* Al2 Te5 [No. 36], +1% biaxial strain in the (001) plane: HSE06+D3 theoretical electronic band gap 1.59 eV
* ZrWO4 [Cmmm]: r²SCAN theoretical electronic band gap 0.00 eV
* Cs2Li4BiSb [Pmm2]: DD-r2SCANH+SOC theoretical electronic band gap 1.41 eV
* Ca1 I6 Th1 [No. 12]: HSE06+D3(BJ) theoretical electronic band gap 3.40 eV